cubic Ba₂UMnS₆ [#225] was studied in GGA-PBEsol, where its density equals 5.310 g/cm³, its mean distance to the nearest neighbour equals 2.627 Å, its lattice constant a equals 9.833 Å and its mean distance from S to its 2 nearest neighbours equals 2.458 Å.
A (100) surface slab of indium(III) phosphide (ca. 14 Å thick, outermost phosphorus exchanged for nitrogen) was studied in HISS, where its calculated smallest direct gap equals 1.077 eV.